Crystal, Space group, Functional, Result
triclinic C₁₀H₈Cl₄N₂Zn, P1̄, hybrid DFT (HSE06), computed least direct gap 4.49 eV; computed band gap with spin-orbit coupling 4.49 eV
Cr3Si, Pm-3n, DFT (r2SCAN), mean Bader charge (Cr) 0.31 e; mean Bader charge (Si) -0.93 e
monoclinic NaPb₂LaCl₈, P2/m, hybrid DFT (HSE06), computed band gap 4.57 eV
monoclinic Hf₃Zn₂Ga₄, C2/m, DFT (r2SCAN), states at the Fermi level per eV per atom of its element (Hf 5d) 0.43; states at the Fermi level per eV per atom of its element (Zn 3d) 0.010; states at the Fermi level per eV per atom of its element (Ga 4s) 0.009; states at the Fermi level per eV per atom of its element (Ga 4p) 0.077
orthorhombic HfPdGa₂, Cmcm, DFT (r2SCAN), mean Bader basin volume (Hf) 15.0 Å³; mean Bader basin volume (Pd) 19.5 Å³; mean Bader basin volume (Ga) 15.7 Å³
tetragonal TiTaCuAu, P4mm, DFT (r2SCAN), states at the Fermi level per eV per atom of its element (Ti 3d) 0.54; states at the Fermi level per eV per atom of its element (Ta 5d) 0.71; states at the Fermi level per eV per atom of its element (Cu 3d) 0.077; states at the Fermi level per eV per atom of its element (Au 5d) 0.043
Sb3SeI4Cl3, P3m1, r²SCAN+rVV10, field gradient Vzz (Cl) -12.0 ×10²¹ V/m²; field gradient's asymmetry (Cl) 0.07; quadrupole coupling size (Cl) 23.8 MHz; highest NQR line (Cl) 11.9 MHz
FrLi3Te2, C2/m, r²SCAN+rVV10, hole mass (at 3° from the normal to the ab plane) 0.52 m_e; hole mass (along b) 2.3 m_e; hole mass (at 3° from a) 2.8 m_e
tetragonal ZrPt₇Ge₂, I4/mmm, DFT (r2SCAN), mean Bader basin volume (Zr) 11.4 Å³; mean Bader basin volume (Pt) 18.7 Å³; mean Bader basin volume (Ge) 11.1 Å³
RhIn6Ge2, P-62m, DFT (r2SCAN), colour CIELAB (L*) 88; colour CIELAB (a*) 0.00; colour CIELAB (b*) -1; colour CIELAB (C*) 1
CoTh2Br2, C2/m, r²SCAN+rVV10, mean Bader basin volume (Co) 22.2 Å³; mean Bader basin volume (Th) 24.2 Å³; mean Bader basin volume (Br) 36.0 Å³
monoclinic IrWO₆, P2₁/c, DFT (r2SCAN), states at the Fermi level 0.15 per eV per atom